Simulation summary

Crystal	Symmetry	Case	Theory	Remark	Result
Ag₂LaSi₂	#139	-	r²SCAN	-	density of states N(E) averaged over approximately E_F ± 0.2 eV 0.245 states/eV per atom
GaCr₂Ta	#123	-	PET-OMat-S (machine-learned potential)	-	bulk modulus B 144 GPa
Al₃GaBSb₅	#160	-	PET-MAD-S 1.6 (machine-learned potential)	-	G_H 32.54 GPa; polycrystalline Young's modulus (Hill) 81.61 GPa; second-order elastic constant C11 98.54 GPa; second-order elastic constant C12 32.48 GPa; second-order elastic constant C13 28.27 GPa; second-order elastic constant C33 123.9 GPa
TaHfC₂	#166	-1% biaxial strain parallel to (101̄0)	PET-OMat-S (machine-learned potential)	-	average volume per atom 12 Å³/atom
InNi₂Ti	#123	-	PET-OMat-S (machine-learned potential)	without LO-TO splitting	ω_max(Γ) 259 1/cm
CoIrZrMg	#216	-	optB86b-vdW+SOC	-	calculated energy gap 0.0 eV
Ni₂MnAs	#123	-1.6% biaxial strain parallel to (001)	r²SCAN	-	density of states N(E) averaged over approximately E_F ± 0.4 eV 0.550 states/eV per atom; spin polarization near the Fermi level -15.63 %; maximum local spin moment 3.634 μ_B; E_strain 3.363 meV/atom; average of the two in-plane principal stresses (tension taken as positive) -3.013 GPa
Ti₂Hf₂CaSr₂BaO₁₂	#160	-	MACE-MPA-0 (machine-learned potential)	-	lowest ω_opt(Γ) (< 0 if imaginary) -172.9 1/cm